Simulation summary

DFT-HSE06 gives amorphous Si60Sr40 oxynitride with 28% N (remark: a learned potential made the glass) a calculated bandgap energy with band tails included of 4.244 eV.